First-principles data

At the r2SCAN level, the intermetallic PtNi₆Zn₂ (100) surface (C2/m) (film thickness 3.8 Å) shows a workfunction of 4.20 eV.
At the PBEsol level, a neutral As-site vacancy (V_As) in Rb₂AsP₂ (Fmmm) (supercell size: 30 atoms, reference: pure elements) shows a ΔEf of 1.63 eV.